DFT results

Q: What does r2SCAN+rVV10 give for AgGe₂AsSe₆ in #15 (temperature: 300 K)?
A: The median phonon MFP for thermal transport is 2.4 nm, the median group velocity of heat-carrying phonons is 1.2 km/s and the median phonon lifetime (heat-carrying modes) is 2.0 ps.

Q: What does r2SCAN give for BiSc₂IrO₈ in #65 (temperature: 600 K)?
A: The median phonon MFP for thermal transport is 26 nm, the median group velocity of heat-carrying phonons is 3.3 km/s and the median phonon lifetime (heat-carrying modes) is 7.9 ps.

Q: What does r2SCAN give for Ag2ZnGeSe4 in I-4 (at 300 K)?
A: The median phonon MFP for thermal transport is 4.8 nm, the median group velocity of heat-carrying phonons is 1.3 km/s and the median phonon lifetime (heat-carrying modes) is 3.9 ps.

Task: estimate the r2SCAN+rVV10 result for InSiTe₃ in #12 (temperature: 600 K).
Answer: median phonon MFP for thermal transport 25 nm, median group velocity of heat-carrying phonons 2.0 km/s and median phonon lifetime (heat-carrying modes) 12 ps

Q: What does r2SCAN give for BaIn₂O₄ in #11 (temperature: 300 K)?
A: The median phonon MFP for thermal transport is 33 nm, the median group velocity of heat-carrying phonons is 2.4 km/s and the median phonon lifetime (heat-carrying modes) is 12 ps.

Q: What does r2SCAN+U give for BaCo(SeO₃)₂ in #62 (temperature: 300 K)?
A: The median phonon MFP for thermal transport is 20 nm, the median group velocity of heat-carrying phonons is 2.2 km/s and the median phonon lifetime (heat-carrying modes) is 8.8 ps.

Task: estimate the r2SCAN+rVV10 result for Ba2ZnAs2 in Cmc21 (at 300 K).
Answer: median phonon MFP for thermal transport 16 nm, median group velocity of heat-carrying phonons 1.5 km/s and median phonon lifetime (heat-carrying modes) 10 ps

Q: What does r2SCAN give for Y₃ScO₆ in #36 (temperature: 600 K)?
A: The median phonon MFP for thermal transport is 17 nm, the median group velocity of heat-carrying phonons is 3.4 km/s and the median phonon lifetime (heat-carrying modes) is 3.4 ps.

Q: What does r2SCAN+rVV10 give for Sr3SeS2 in P-3m1 (at 300 K)?
A: The median phonon MFP for thermal transport is 33 nm, the median group velocity of heat-carrying phonons is 2.3 km/s and the median phonon lifetime (heat-carrying modes) is 13 ps.

Task: estimate the r2SCAN result for Sr₃FeN₃ in #176 (temperature: 600 K).
Answer: median phonon MFP for thermal transport 22 nm, median group velocity of heat-carrying phonons 2.7 km/s and median phonon lifetime (heat-carrying modes) 6.8 ps

Q: What does r2SCAN give for Lu₅Y₃O₁₂ in #24 (temperature: 300 K)?
A: The median phonon MFP for thermal transport is 140 nm, the median group velocity of heat-carrying phonons is 2.8 km/s and the median phonon lifetime (heat-carrying modes) is 44 ps.

Task: estimate the r2SCAN result for BeGeAsP in I212121 (at 600 K).
Answer: median phonon MFP for thermal transport 160 nm, median group velocity of heat-carrying phonons 3.2 km/s and median phonon lifetime (heat-carrying modes) 44 ps

Q: What does r2SCAN give for CdSb2O6 in P-31m (at 300 K)?
A: The median phonon MFP for thermal transport is 38 nm, the median group velocity of heat-carrying phonons is 2.7 km/s and the median phonon lifetime (heat-carrying modes) is 15 ps.

Task: estimate the r2SCAN result for Na₃Ca₃InP₄ in #186 (temperature: 300 K).
Answer: median phonon MFP for thermal transport 20 nm, median group velocity of heat-carrying phonons 2.5 km/s and median phonon lifetime (heat-carrying modes) 7.4 ps

Task: estimate the r2SCAN result for Sr₂CoN₂ in #139 (temperature: 600 K).
Answer: median phonon MFP for thermal transport 10 nm, median group velocity of heat-carrying phonons 2.6 km/s and median phonon lifetime (heat-carrying modes) 4.1 ps

Q: What does r2SCAN give for wolframite-type GaNbO₄ (temperature: 600 K)?
A: The median phonon MFP for thermal transport is 8.6 nm, the median group velocity of heat-carrying phonons is 3.4 km/s and the median phonon lifetime (heat-carrying modes) is 2.3 ps.